r2SCAN+rVV10//rev-vdW-DF2 gives adsorbed SiH<sub>2</sub>F on Ru(0001) (remark: the same calculation in rev-vdW-DF2 missed its lab check; some starts fell apart, so it may be short-lived) a ΔE<sub>f</sub> (vs. HF(g), SiH<sub>4</sub>(g), H<sub>2</sub>(g)) of -4.04 eV.